Computed values

vacant O site near the interface of (001)-oriented monoclinic ZrO2 on amorphous SiO2, 5.9 Å into the monoclinic ZrO2 from interface 2, at a site bonded to 3 Zr by HSE (remark: one site in one model; this method missed its lab check) → VBM-referenced vertical level of monoclinic ZrO2, charge -1 to 0 4.20 eV, lattice relaxation energy following the vertical -1 → 0 transition 0.86 eV, mass-weighted displacement ΔQ between charge states 0 and -1 2.2 amu^½ Å